r²SCAN predicts that Ag2Au8Nb (C2/m, monoclinic) has a states at the Fermi level of 0.32 per eV per atom.
r2SCAN+rVV10 shifted to the HSE06 gap gives AgBaLaS3 (Cmcm, orthorhombic) a refractive index at 589 nm (along a) of 2.59, a refractive index at 589 nm (along b) of 2.51 and a refractive index at 589 nm (along c) of 2.54.